Calculated properties

| compound | symmetry | system | experimental value | method | work function Φ [eV] |
|---|---|---|---|---|---|
| zirconium monoboride(0001) | R-3m, No. 166 | - | ZrB (Fm-3m): work function = 4.5 eV | r2SCAN+rVV10 | 4.79 |
| YVRu2(110) | Fm-3m, No. 225 | - | - | r²SCAN | 3.54 |
| CaScHf3N5(11-2) | C2/m, No. 12 | - | - | r²SCAN | 1.81 |
| AlB2-type magnesium diboride(10-13) | P6/mmm, No. 191 | - | - | r2SCAN+rVV10 | 4.47 |
| TiGeSb(112) | P4/nmm, No. 129 | - | - | r²SCAN | 4.53 |
| CaNiGa2(010) | Cmcm, No. 63 | spin polarisation off | - | r²SCAN | 2.39 |
| RuAl2 | I4/mmm | (110) surface | - | r²SCAN | 4.43 |
| YAu3(021) | Pmmn, No. 59 | - | - | r²SCAN | 4.08 |
| OsAl2(001) | I4/mmm, No. 139 | - | - | r2SCAN+rVV10 | 3.12 |
| Ba2RhH6(111) | Fm-3m, No. 225 | - | - | r²SCAN | 1.01 |
| LaScGe(001) | I4/mmm, No. 139 | - | - | r²SCAN | 2.27 |
| LaTi3NbN5(103) | Pmmn, No. 59 | - | - | r²SCAN | 2.78 |
| TbNi2P | Pnma | (211) surface, no spin | - | r²SCAN | 3.42 |
| Ni8P(110) | Cmmm, No. 65 | - | - | LDA | 5.03 |
| VNiB(131) | Cmcm, No. 63 | spin polarisation off | - | r²SCAN | 4.29 |
| Hf3Nb2Si3(10-12) | P63/mcm, No. 193 | - | - | r²SCAN | 4.06 |
| Sr2Pt(110) | Fm-3m, No. 225 | - | - | r2SCAN+rVV10 | 2.63 |
| Cu4Zn(105) | I4/mmm, No. 139 | - | - | r2SCAN+rVV10 | 4.91 |
| Ti3Ta2Re4Pd(001) | P4/mmm, No. 123 | - | - | r²SCAN | 3.96 |
| Hf3ZnO(150) | Cmcm, No. 63 | - | - | r²SCAN | 3.74 |
| La2Sb(105) | I4/mmm, No. 139 | - | - | r2SCAN+rVV10 | 2.96 |
| MnFeCo(10-1) | P21/m, No. 11 | - | - | r²SCAN | 3.96 |
| RhCuAl2(110) | Fm-3m, No. 225 | - | - | r2SCAN+rVV10 | 4.86 |
| Ba3SiO4(001) | I4/mcm, No. 140 | - | - | r²SCAN | 2.53 |
| NiIr3(112) | I4/mmm, No. 139 | - | - | r²SCAN | 5.34 |
| CuAl | Pmma | (100) surface | - | r²SCAN | 4.53 |
| Ta3AlSi5(201) | C2, No. 5 | - | - | GGA-PBEsol | 4.42 |
| HfCo2Si2 | I4/mmm | (105) surface, no spin | - | r²SCAN | 4.22 |
| BaSn2Bi(111) | P4/mmm, No. 123 | - | - | r2SCAN+rVV10 | 3.46 |
| ScZrP2(001) | I41/amd, No. 141 | - | - | r²SCAN | 3.73 |
| LuTi4C2O4 | P2/m | (001) surface | - | r²SCAN | 2.86 |
| K5SnO3(001) | C2/m, No. 12 | - | - | r2SCAN+rVV10 | 1.45 |